Relaxed structures from a DFT study of Sn on Zn's site at the threading edge (a-type) dislocation in ZnO (P63mc)

They can include metastable forms and reference structures, such as a clean host or a free molecule. Learned potentials proposed many of the starting structures, and made any amorphous part.

The defect in the dipole's cell (O340SnZn339), relaxed in r2SCAN:
680
Lattice="27.3351 0 0 1.646 28.0585 -0.0001 0 0 10.4225" pbc="T T T"
Zn 9.11 9.17 -0.001
Zn 25.793 17.298 -0.001
Zn 20.897 22.744 0.001
Zn 28.481 23.163 0.009
Zn 22.98 25.406 0.002
Zn 26.465 25.669 0.004
Zn 25.217 22.91 0.051
O 3.353 8.868 1.948
O 9.13 9.217 1.94
O 6.192 9.256 1.932
O 4.571 11.979 1.94
O 10.753 11.952 1.945
O 7.673 12.102 1.948
O 21.315 14.083 1.937
O 18.284 14.249 1.949
O 24.376 14.194 1.943
O 3.016 14.748 1.948
O 22.822 16.882 1.891
O 19.83 17.028 1.937
O 16.871 17.338 1.948
O 21.361 19.824 1.921
O 23.986 20.132 1.917
O 18.526 20.173 1.931
O 27.103 20.306 1.947
O 19.644 0.124 1.987
O 16.248 0.248 1.985
O 23.004 0.157 1.987
O 26.466 0.338 1.979
O 2.587 0.533 1.982
O 12.812 0.463 1.983
O 6.01 0.68 1.987
O 9.394 0.656 1.987
O 17.973 2.892 1.979
O 21.324 2.86 1.978
O 24.696 2.916 1.978
O 14.581 3.03 1.979
O 0.801 3.079 1.976
O 4.26 3.297 1.983
O 11.144 3.253 1.984
O 7.702 3.469 1.998
O 19.67 5.614 1.971
O 22.99 5.616 1.97
O 16.347 5.69 1.971
O 26.337 5.699 1.969
O 2.408 5.881 1.969
O 12.978 5.854 1.972
O 9.53 6.146 1.985
O 5.877 6.198 1.986
O 21.327 8.416 1.961
O 18.152 8.47 1.961
O 24.507 8.466 1.959
O 15.023 8.621 1.96
O 27.647 8.621 1.956
O 11.978 8.837 1.953
O 19.773 11.278 1.952
O 22.875 11.272 1.953
O 16.712 11.439 1.956
O 25.949 11.417 1.952
O 1.616 11.683 1.951
O 13.702 11.664 1.953
O 15.293 14.501 1.952
O 27.351 14.512 1.951
O 12.304 14.735 1.952
O 6.102 14.897 1.953
O 9.236 14.892 1.955
O 25.749 17.347 1.969
O 1.448 17.539 1.951
O 13.863 17.543 1.955
O 4.532 17.687 1.956
O 7.668 17.739 1.959
O 10.797 17.689 1.959
O 15.513 20.347 1.955
O 2.9 20.452 1.958
O 6.075 20.532 1.963
O 9.26 20.538 1.964
O 12.418 20.471 1.961
O 20.991 22.703 2.006
O 25.101 22.931 1.975
O 17.588 22.975 1.978
O 28.418 23.118 1.981
O 4.385 23.246 1.971
O 14.263 23.158 1.972
O 7.677 23.295 1.972
O 10.967 23.265 1.972
O 22.964 25.416 2.001
O 19.546 25.514 1.992
O 16.101 25.747 1.982
O 26.466 25.667 1.986
O 2.578 25.854 1.98
O 12.703 25.933 1.98
O 5.979 25.988 1.979
O 9.341 26.014 1.98
Zn 19.642 2.009 2.598
Zn 23.02 2.042 2.598
Zn 16.246 2.132 2.598
Zn 26.453 2.216 2.596
Zn 12.813 2.347 2.599
Zn 2.577 2.414 2.598
Zn 9.377 2.547 2.6
Zn 6.015 2.57 2.601
Zn 21.331 4.733 2.597
Zn 17.993 4.767 2.597
Zn 24.681 4.792 2.596
Zn 14.628 4.904 2.596
Zn 0.742 4.95 2.594
Zn 11.202 5.125 2.599
Zn 4.196 5.168 2.6
Zn 7.698 5.371 2.603
Zn 16.542 7.547 2.599
Zn 19.724 7.478 2.6
Zn 22.931 7.481 2.598
Zn 26.124 7.556 2.597
Zn 1.921 7.697 2.595
Zn 13.423 7.68 2.597
Zn 4.929 7.9 2.594
Zn 10.4 7.866 2.597
Zn 18.192 10.323 2.598
Zn 21.322 10.271 2.597
Zn 24.459 10.32 2.597
Zn 15.127 10.475 2.597
Zn 27.543 10.473 2.594
Zn 3.208 10.716 2.586
Zn 12.117 10.688 2.589
Zn 9.171 11.046 2.605
Zn 6.153 11.08 2.602
Zn 19.75 13.12 2.592
Zn 22.88 13.117 2.59
Zn 16.7 13.289 2.593
Zn 25.971 13.264 2.589
Zn 1.608 13.538 2.587
Zn 13.709 13.519 2.589
Zn 4.605 13.817 2.597
Zn 10.719 13.792 2.599
Zn 7.667 13.936 2.606
Zn 21.289 15.908 2.586
Zn 24.428 16.025 2.591
Zn 18.242 16.09 2.589
Zn 15.287 16.357 2.589
Zn 27.352 16.371 2.59
Zn 3.039 16.596 2.594
Zn 12.28 16.583 2.597
Zn 6.115 16.742 2.602
Zn 9.217 16.738 2.603
Zn 22.809 18.662 2.552
Zn 19.821 18.86 2.572
Zn 16.954 19.194 2.587
Zn 25.624 19.223 2.595
Zn 1.376 19.396 2.587
Zn 13.926 19.397 2.594
Zn 4.509 19.541 2.595
Zn 10.821 19.542 2.599
Zn 7.668 19.594 2.6
Zn 22.393 21.405 2.613
Zn 19.195 21.937 2.563
Zn 15.88 22.181 2.581
Zn 26.759 22.163 2.552
Zn 2.76 22.311 2.587
Zn 12.59 22.326 2.591
Zn 6.041 22.394 2.595
Zn 9.315 22.398 2.596
Zn 21.235 24.59 2.593
Zn 24.766 24.71 2.579
Zn 17.765 24.838 2.593
Zn 14.357 25.026 2.594
Zn 28.228 24.98 2.589
Zn 4.307 25.115 2.594
Zn 11.002 25.133 2.598
Zn 7.664 25.164 2.598
Zn 22.978 27.316 2.6
Zn 19.564 27.405 2.598
Zn 26.424 27.535 2.593
Zn 16.125 27.627 2.598
Zn 2.548 27.73 2.596
Zn 12.705 27.814 2.598
Zn 5.976 27.867 2.598
Zn 9.341 27.89 2.602
Zn 7.648 8.373 2.777
O 4.912 7.899 4.547
O 6.173 11.031 4.548
O 21.292 15.898 4.539
O 24.439 16.014 4.546
O 18.244 16.083 4.548
O 22.859 18.662 4.491
O 19.851 18.853 4.521
O 19.641 2.026 4.588
O 16.245 2.15 4.586
O 23.02 2.063 4.587
O 26.453 2.243 4.583
O 2.577 2.436 4.587
O 12.813 2.363 4.588
O 9.382 2.547 4.594
O 6.012 2.57 4.593
O 21.329 4.747 4.578
O 17.993 4.78 4.578
O 24.678 4.809 4.577
O 14.629 4.919 4.579
O 0.74 4.971 4.576
O 11.2 5.139 4.586
O 4.202 5.186 4.585
O 7.704 5.329 4.603
O 16.544 7.549 4.564
O 19.724 7.483 4.567
O 22.929 7.487 4.566
O 26.12 7.561 4.562
O 1.916 7.701 4.555
O 13.426 7.681 4.56
O 10.407 7.864 4.553
O 7.637 8.053 4.611
O 18.186 10.318 4.561
O 21.32 10.269 4.561
O 24.462 10.317 4.56
O 15.12 10.467 4.561
O 27.549 10.466 4.557
O 3.215 10.717 4.551
O 12.108 10.684 4.556
O 9.148 10.991 4.553
O 19.742 13.113 4.553
O 22.884 13.109 4.552
O 16.69 13.28 4.557
O 25.984 13.254 4.552
O 1.619 13.532 4.556
O 13.695 13.509 4.558
O 4.622 13.796 4.553
O 10.701 13.768 4.558
O 7.667 13.911 4.558
O 15.282 16.345 4.558
O 27.352 16.367 4.559
O 3.048 16.583 4.558
O 12.271 16.569 4.562
O 6.119 16.729 4.562
O 9.213 16.724 4.564
O 16.971 19.183 4.557
O 25.622 19.232 4.567
O 1.381 19.384 4.56
O 13.932 19.386 4.566
O 4.511 19.533 4.565
O 10.822 19.534 4.569
O 7.67 19.587 4.569
O 22.474 21.437 4.586
O 19.212 21.939 4.573
O 26.809 22.148 4.554
O 15.884 22.178 4.576
O 2.764 22.309 4.572
O 12.592 22.325 4.577
O 6.039 22.396 4.576
O 9.314 22.399 4.577
O 21.233 24.594 4.606
O 17.77 24.847 4.59
O 24.769 24.782 4.59
O 14.36 25.035 4.585
O 28.229 25.002 4.586
O 4.305 25.127 4.583
O 11.003 25.141 4.584
O 7.663 25.173 4.583
O 22.976 27.333 4.602
O 19.563 27.421 4.595
O 16.126 27.643 4.589
O 26.423 27.574 4.587
O 2.548 27.754 4.586
O 12.708 27.824 4.589
O 5.973 27.88 4.587
O 9.341 27.9 4.589
Zn 5.93 6.247 5.147
Zn 21.396 19.798 5.141
Zn 19.644 0.143 5.207
Zn 23.002 0.18 5.205
Zn 16.247 0.267 5.203
Zn 26.469 0.369 5.206
Zn 12.812 0.482 5.203
Zn 2.587 0.557 5.204
Zn 6.008 0.688 5.205
Zn 9.394 0.663 5.205
Zn 17.972 2.908 5.201
Zn 21.323 2.877 5.203
Zn 24.697 2.935 5.198
Zn 14.579 3.048 5.198
Zn 0.803 3.103 5.197
Zn 4.265 3.322 5.195
Zn 11.14 3.271 5.196
Zn 7.701 3.45 5.2
Zn 19.669 5.62 5.197
Zn 22.991 5.623 5.195
Zn 16.341 5.694 5.19
Zn 26.344 5.706 5.186
Zn 2.428 5.89 5.17
Zn 12.962 5.859 5.176
Zn 9.49 6.173 5.155
Zn 21.326 8.413 5.2
Zn 18.151 8.463 5.2
Zn 24.506 8.46 5.198
Zn 15.025 8.61 5.196
Zn 27.644 8.61 5.194
Zn 11.985 8.83 5.194
Zn 3.339 8.866 5.191
Zn 6.197 9.218 5.204
Zn 9.108 9.17 5.21
Zn 19.768 11.268 5.203
Zn 22.877 11.261 5.202
Zn 16.706 11.429 5.199
Zn 25.956 11.406 5.199
Zn 1.618 11.676 5.191
Zn 13.697 11.653 5.196
Zn 10.738 11.929 5.197
Zn 4.581 11.961 5.195
Zn 7.673 12.086 5.207
Zn 21.313 14.067 5.202
Zn 18.275 14.239 5.196
Zn 24.388 14.177 5.198
Zn 15.28 14.489 5.194
Zn 27.36 14.506 5.188
Zn 3.028 14.737 5.197
Zn 12.29 14.72 5.199
Zn 6.106 14.888 5.205
Zn 9.231 14.883 5.206
Zn 22.827 16.885 5.205
Zn 19.833 17.022 5.186
Zn 16.866 17.328 5.191
Zn 25.75 17.346 5.169
Zn 1.457 17.532 5.201
Zn 13.856 17.532 5.202
Zn 4.536 17.682 5.205
Zn 7.667 17.736 5.208
Zn 10.792 17.683 5.208
Zn 24 20.113 5.242
Zn 18.55 20.16 5.2
Zn 15.524 20.339 5.203
Zn 27.121 20.316 5.209
Zn 2.901 20.452 5.204
Zn 6.073 20.534 5.207
Zn 9.261 20.539 5.209
Zn 12.423 20.469 5.208
Zn 21.012 22.706 5.18
Zn 17.606 22.975 5.195
Zn 28.428 23.136 5.198
Zn 14.272 23.164 5.203
Zn 4.38 23.257 5.207
Zn 7.675 23.304 5.207
Zn 10.971 23.272 5.206
Zn 22.968 25.43 5.219
Zn 19.549 25.531 5.209
Zn 26.473 25.718 5.217
Zn 16.105 25.762 5.206
Zn 2.575 25.878 5.207
Zn 12.705 25.945 5.206
Zn 5.975 26.002 5.206
Zn 9.341 26.024 5.207
Zn 25.306 23.082 5.315
O 6.192 9.256 7.143
O 19.828 17.024 7.138
O 25.754 17.345 7.143
O 21.367 19.794 7.079
O 19.646 0.121 7.2
O 16.248 0.248 7.195
O 23.005 0.151 7.198
O 26.46 0.33 7.193
O 2.584 0.531 7.192
O 12.812 0.464 7.194
O 6.009 0.679 7.197
O 9.393 0.656 7.198
O 17.975 2.891 7.191
O 21.325 2.858 7.19
O 24.696 2.914 7.189
O 14.581 3.03 7.19
O 0.798 3.076 7.189
O 4.259 3.296 7.194
O 11.144 3.253 7.195
O 7.701 3.469 7.209
O 19.671 5.613 7.183
O 22.99 5.615 7.182
O 16.347 5.689 7.183
O 26.337 5.698 7.181
O 2.407 5.88 7.181
O 12.978 5.854 7.184
O 9.53 6.146 7.196
O 5.876 6.198 7.197
O 21.327 8.416 7.173
O 18.152 8.47 7.173
O 24.507 8.466 7.171
O 15.024 8.62 7.171
O 27.647 8.62 7.168
O 11.978 8.837 7.164
O 3.352 8.868 7.159
O 9.13 9.217 7.151
O 19.773 11.279 7.166
O 22.875 11.272 7.164
O 16.712 11.438 7.166
O 25.949 11.417 7.164
O 1.616 11.683 7.16
O 13.702 11.664 7.165
O 4.571 11.979 7.152
O 10.753 11.952 7.156
O 7.673 12.103 7.159
O 21.317 14.085 7.155
O 18.285 14.247 7.158
O 24.377 14.193 7.155
O 15.293 14.501 7.163
O 27.35 14.513 7.16
O 3.016 14.749 7.159
O 12.304 14.736 7.163
O 6.101 14.897 7.164
O 9.236 14.892 7.166
O 22.827 16.903 7.155
O 16.87 17.338 7.16
O 1.451 17.54 7.163
O 13.863 17.544 7.166
O 4.533 17.689 7.167
O 7.668 17.74 7.17
O 10.796 17.689 7.17
O 18.527 20.178 7.158
O 24.008 20.177 7.199
O 15.513 20.347 7.165
O 27.117 20.311 7.165
O 2.904 20.456 7.166
O 6.076 20.533 7.172
O 9.26 20.538 7.174
O 12.418 20.471 7.172
O 20.972 22.714 7.172
O 25.084 22.904 7.165
O 17.587 22.977 7.177
O 28.402 23.113 7.164
O 4.378 23.245 7.179
O 14.263 23.158 7.181
O 7.675 23.295 7.182
O 10.966 23.265 7.182
O 22.965 25.403 7.221
O 19.545 25.515 7.204
O 26.453 25.648 7.198
O 16.1 25.748 7.192
O 2.574 25.85 7.189
O 12.702 25.933 7.191
O 5.976 25.987 7.189
O 9.34 26.013 7.191
Zn 22.363 21.406 7.726
Zn 19.644 2.007 7.81
Zn 23.021 2.037 7.81
Zn 16.246 2.132 7.809
Zn 26.451 2.21 7.809
Zn 12.813 2.347 7.809
Zn 2.576 2.412 7.809
Zn 9.377 2.547 7.811
Zn 6.015 2.569 7.812
Zn 21.331 4.731 7.809
Zn 17.993 4.766 7.809
Zn 24.681 4.79 7.807
Zn 0.741 4.948 7.806
Zn 14.628 4.904 7.807
Zn 11.202 5.125 7.81
Zn 4.196 5.167 7.811
Zn 7.697 5.37 7.814
Zn 16.542 7.547 7.811
Zn 19.725 7.477 7.811
Zn 22.931 7.48 7.81
Zn 26.124 7.555 7.808
Zn 1.921 7.697 7.806
Zn 13.423 7.68 7.808
Zn 4.929 7.899 7.805
Zn 10.4 7.866 7.808
Zn 18.192 10.323 7.811
Zn 21.323 10.271 7.809
Zn 24.459 10.32 7.809
Zn 15.127 10.475 7.807
Zn 27.544 10.473 7.805
Zn 3.208 10.716 7.796
Zn 12.117 10.688 7.8
Zn 9.171 11.047 7.816
Zn 6.153 11.08 7.813
Zn 19.749 13.121 7.806
Zn 22.883 13.116 7.805
Zn 16.7 13.289 7.802
Zn 25.973 13.263 7.801
Zn 1.608 13.539 7.795
Zn 13.709 13.52 7.8
Zn 4.605 13.817 7.808
Zn 10.718 13.792 7.81
Zn 7.666 13.936 7.817
Zn 21.282 15.909 7.798
Zn 24.449 16.025 7.791
Zn 18.243 16.089 7.795
Zn 15.287 16.357 7.8
Zn 27.349 16.375 7.794
Zn 3.041 16.596 7.806
Zn 12.28 16.583 7.808
Zn 6.114 16.743 7.813
Zn 9.216 16.738 7.815
Zn 22.827 18.695 7.774
Zn 19.833 18.86 7.765
Zn 16.952 19.194 7.799
Zn 25.645 19.208 7.776
Zn 1.388 19.395 7.799
Zn 13.926 19.398 7.805
Zn 4.51 19.544 7.806
Zn 10.82 19.543 7.81
Zn 7.668 19.594 7.81
Zn 19.194 21.949 7.778
Zn 15.882 22.182 7.786
Zn 26.757 22.155 7.797
Zn 2.745 22.315 7.796
Zn 12.59 22.326 7.8
Zn 6.035 22.395 7.803
Zn 9.313 22.398 7.805
Zn 21.227 24.582 7.808
Zn 24.758 24.688 7.822
Zn 17.764 24.837 7.802
Zn 14.357 25.025 7.804
Zn 28.226 24.969 7.801
Zn 4.305 25.113 7.804
Zn 11.001 25.133 7.808
Zn 7.663 25.163 7.808
Zn 22.979 27.31 7.813
Zn 19.563 27.405 7.808
Zn 26.42 27.521 7.813
Zn 16.125 27.627 7.808
Zn 2.547 27.725 7.807
Zn 12.705 27.814 7.809
Zn 5.974 27.866 7.809
Zn 9.341 27.89 7.812
Zn 7.648 8.373 7.989
O 24.45 16.028 9.748
O 19.834 18.821 9.72
O 22.141 21.418 9.705
O 19.644 2.022 9.8
O 23.021 2.054 9.798
O 16.245 2.155 9.797
O 26.45 2.235 9.795
O 2.576 2.439 9.797
O 12.813 2.367 9.799
O 9.382 2.549 9.805
O 6.012 2.572 9.804
O 21.331 4.745 9.789
O 17.995 4.779 9.79
O 24.677 4.806 9.788
O 14.63 4.921 9.79
O 0.738 4.968 9.787
O 11.2 5.141 9.797
O 4.201 5.187 9.797
O 7.704 5.33 9.814
O 19.726 7.484 9.778
O 22.928 7.487 9.777
O 16.547 7.551 9.776
O 26.118 7.561 9.773
O 1.915 7.699 9.766
O 13.426 7.681 9.771
O 4.914 7.898 9.758
O 10.408 7.865 9.764
O 7.638 8.052 9.822
O 18.193 10.324 9.774
O 21.322 10.274 9.772
O 24.459 10.319 9.771
O 15.121 10.466 9.772
O 27.548 10.465 9.768
O 3.218 10.712 9.762
O 12.109 10.683 9.767
O 6.176 11.029 9.759
O 9.149 10.991 9.764
O 19.76 13.131 9.767
O 22.886 13.119 9.765
O 16.691 13.276 9.767
O 25.98 13.255 9.764
O 1.629 13.519 9.764
O 13.696 13.507 9.769
O 4.627 13.792 9.765
O 10.702 13.767 9.769
O 7.669 13.909 9.769
O 21.33 15.949 9.752
O 18.243 16.072 9.757
O 15.281 16.341 9.769
O 27.381 16.338 9.765
O 3.064 16.574 9.769
O 12.271 16.567 9.773
O 6.126 16.726 9.773
O 9.216 16.722 9.775
O 22.964 18.827 9.762
O 25.729 19.141 9.768
O 16.956 19.175 9.767
O 1.435 19.369 9.769
O 13.926 19.383 9.777
O 4.532 19.531 9.775
O 10.823 19.532 9.78
O 7.678 19.586 9.779
O 19.129 21.954 9.786
O 15.856 22.178 9.783
O 26.941 22.163 9.767
O 2.803 22.315 9.78
O 12.584 22.324 9.786
O 6.055 22.397 9.784
O 9.317 22.399 9.787
O 21.213 24.608 9.822
O 24.782 24.715 9.821
O 17.758 24.858 9.801
O 14.355 25.038 9.795
O 28.247 25.016 9.794
O 4.313 25.135 9.793
O 11.002 25.143 9.794
O 7.667 25.176 9.794
O 22.981 27.316 9.813
O 19.56 27.432 9.804
O 26.42 27.546 9.803
O 16.123 27.65 9.799
O 2.551 27.762 9.796
O 12.707 27.827 9.799
O 5.975 27.885 9.798
O 9.342 27.903 9.8
Sn 24.132 20.512 10.293
Zn 19.65 0.136 10.417
Zn 23.006 0.169 10.417
Zn 16.244 0.274 10.415
Zn 26.461 0.355 10.413
Zn 12.809 0.487 10.415
Zn 2.589 0.561 10.415
Zn 6.009 0.691 10.416
Zn 9.394 0.665 10.416
Zn 17.975 2.906 10.412
Zn 21.326 2.873 10.414
Zn 24.696 2.932 10.41
Zn 0.8 3.099 10.406
Zn 14.579 3.051 10.409
Zn 4.265 3.323 10.407
Zn 11.14 3.273 10.408
Zn 7.701 3.451 10.411
Zn 19.671 5.621 10.408
Zn 22.992 5.623 10.406
Zn 16.344 5.695 10.401
Zn 26.342 5.705 10.397
Zn 2.426 5.888 10.381
Zn 12.962 5.86 10.387
Zn 5.93 6.246 10.359
Zn 9.49 6.174 10.366
Zn 21.327 8.417 10.411
Zn 18.154 8.467 10.41
Zn 24.505 8.462 10.409
Zn 15.026 8.609 10.408
Zn 27.643 8.609 10.405
Zn 11.986 8.83 10.406
Zn 3.339 8.862 10.402
Zn 6.199 9.216 10.415
Zn 19.775 11.281 10.412
Zn 22.877 11.271 10.413
Zn 16.707 11.426 10.412
Zn 25.955 11.406 10.409
Zn 1.622 11.666 10.404
Zn 13.699 11.652 10.407
Zn 10.74 11.928 10.409
Zn 4.583 11.957 10.406
Zn 7.674 12.085 10.418
Zn 21.328 14.104 10.408
Zn 18.274 14.231 10.41
Zn 24.388 14.191 10.409
Zn 15.282 14.486 10.405
Zn 27.373 14.485 10.403
Zn 3.033 14.73 10.408
Zn 12.291 14.719 10.411
Zn 6.108 14.887 10.416
Zn 9.232 14.882 10.417
Zn 19.825 17.001 10.411
Zn 22.869 16.964 10.377
Zn 16.866 17.321 10.402
Zn 1.472 17.521 10.41
Zn 13.857 17.53 10.413
Zn 4.544 17.682 10.416
Zn 7.671 17.736 10.419
Zn 10.794 17.682 10.419
Zn 21.317 19.781 10.411
Zn 18.531 20.157 10.392
Zn 15.515 20.338 10.415
Zn 27.196 20.32 10.405
Zn 2.933 20.462 10.416
Zn 6.087 20.538 10.419
Zn 9.265 20.54 10.421
Zn 12.421 20.469 10.42
Zn 17.557 22.991 10.416
Zn 14.257 23.168 10.416
Zn 4.405 23.267 10.418
Zn 7.684 23.308 10.419
Zn 10.969 23.275 10.418
Zn 19.534 25.548 10.42
Zn 16.096 25.772 10.418
Zn 2.585 25.889 10.419
Zn 12.702 25.949 10.417
Zn 5.981 26.009 10.417
Zn 9.342 26.028 10.418
